ScZn3AlO6 (space group R3m) (-0.75% biaxial strain in the (11-20) plane) was studied in SevenNet-0 (machine-learned potential), where its volume equals 12 Å³/atom. AsS (space group P63/mmc) was studied in PBEsol+D3(BJ), where its density of states within about 0.2 eV of the Fermi level equals 0.439 states/eV per atom and its mean Fermi velocity equals 9.285 10⁵ m/s. Within GGA-PBEsol, MoSe3 (space group Imma) is found to have a reflectance at 589 nm of 48.44 %, a refractive index at 589 nm of 2.577, an extinction coefficient at 589 nm of 2.683, a refractive index at 193 nm of 1.781 and an extinction coefficient at 193 nm of 1.428. AgLiPb2S3 (space group Cm) (cell parameters taken from NaLiPb2S3) was studied in r²SCAN, where its transverse speed of sound in a polycrystal equals 1.570 km/s and its elastic Debye temperature equals 174.7 K.